In2Al2PSb3 (P3m1) was studied in r2SCAN (remark: without LO-TO splitting), where its highest-frequency Γ mode without LO–TO splitting equals 411 cm-1. RbAgO2 (C2/c) was studied in PBEsol, where its static dielectric constant equals 6.4. orthorhombic Ge2 Nb1 Si2 W1 (Cmmm) was studied in r2SCAN, where its near-Fermi-level density of states (DOS, window half-width ≈ 0.2 eV) equals 0.251 states/eV per atom, its intraband plasma frequency ωp (isotropic average) equals 4.252 eV and its ⟨ρλ⟩ (orientational average) equals 18.23 10⁻¹⁶ Ω m². cubic aluminum monotelluride (AlTe) (F-43m) was studied in rev-vdW-DF2, where its E_f equals 0.07 eV per atom. Within PBEsol, tetragonal Cu1 In1 Mn2 Te4 (I-42m) is found to have a mh* (harmonic average over directions) of 2.275 m0, a Voigt–Reuss–Hill shear modulus of 14.61 GPa, a Hill Young's modulus EH of 39.64 GPa, a largest atomic spin magnetic moment of 4.068 μB and a polycrystalline Poisson's ratio ν (Hill average) of 0.357. Within r2SCAN, monoclinic Ge1 Pb1 S2 Sn4 Te4 (Cm) is found to have a CBM effective mass of 0.21 m0. Within HISS, tetragonal Ca1 Ge1 N1 (P4/nmm) is found to have a lowest Γ-point phonon frequency excluding acoustic modes (imaginary reported as negative) of 136.4 cm-1. Within r2SCAN, rhombohedral As4 B1 In4 Sb1 (R3m) (remark: without LO-TO splitting) is found to have a highest-frequency Γ mode without LO–TO splitting of 586 cm-1. triclinic Br1 I5 Li1 Na2 Y1 (P1) was studied in PET-OMat-S (machine-learned potential), where its lowest Γ-point phonon frequency excluding acoustic modes (imaginary reported as negative) equals 37.35 cm-1. Within PBEsol, orthorhombic ordered Zr0.75Ti0.25N (Pmm2) is found to have a resistivity ρ at 300 K of 18.4 uOhm cm. Within PET-MAD-S 1.6 (machine-learned potential), Ti5In (P4/mmm) (remark: without LO-TO splitting) is found to have a highest-frequency Γ mode without LO–TO splitting of 242 cm-1. monoclinic Ag1 O3 Se1 (P21/m) (+3% biaxial strain in the (001) plane) was studied in MACE-MPA-0 (machine-learned potential), where its strain energy equals 6.972 meV per atom and its average in-plane stress (tensile positive) equals 2.555 GPa. monoclinic I5 In2 Tl3 (C2/m) was studied in PBEsol, where its lowest Γ-point phonon frequency excluding acoustic modes (imaginary reported as negative) equals 26.12 cm-1. rhombohedral Hg1 S1 Se4 Zn4 (R3m) (+1% biaxial strain in the (10-10) plane, other dimensions held) was studied in r2SCAN (remark: without LO-TO splitting), where its highest-frequency Γ mode without LO–TO splitting equals 309 cm-1. tetragonal S3 Sn1 (P4/mmm) was studied in PET-OMat-S (machine-learned potential), where its lowest Γ-point phonon frequency excluding acoustic modes (imaginary reported as negative) equals 76.59 cm-1. rhombohedral Ba3 Mo1 O6 (R-3) was studied in SCAN (remark: doubtful: it includes the strain energy of another functional's geometry), where its E_f equals -2.83 eV per atom. Within LDA+U, monoclinic Cu2 Ga1 In1 O4 (P2/m) is found to have a theoretical smallest direct gap of 1.123 eV. rhombohedral Fe2 In1 Ni2 (R-3m) was studied in r2SCAN, where its E_f equals 0.02 eV per atom. Within PBEsol, tetragonal Au1 In1 Y2 (P4/mmm) (remark: without LO-TO splitting) is found to have a highest-frequency Γ mode without LO–TO splitting of 158 cm-1. tetragonal In3 Na1 P2 Se2 (P-4m2) was studied in PBEsol (remark: doubtful), where its ⟨ε∞⟩ equals 7.788 and its directionally averaged long-wavelength refractive index equals 2.791. Within GW (G0W0 from r2SCAN), monoclinic H4 S3 Se1 Sr2 (Cm) (-2% uniaxial strain along [001]) is found to have a theoretical smallest direct gap of 5.627 eV. Within r2SCAN, tetragonal Ca1 Cr1 Mn1 P2 (I-4m2) (remark: doubtful: it relaxed to a cell whose proportions differ from the given one's by over 8%) is found to have an E_f of -0.77 eV per atom. orthorhombic ordered Al0.6Ga0.4As (Imm2) was studied in WC, where its average volume per atom equals 23.0 Å^3/atom. cubic O8 Sr6 Zr1 (Fm-3m) was studied in HSE06+BSE, where its lowest direct exciton binding energy equals 0.769 eV, its first bright exciton energy EX equals 4.589 eV and its refractive index n at 589 nm with electron-hole interaction equals 1.924.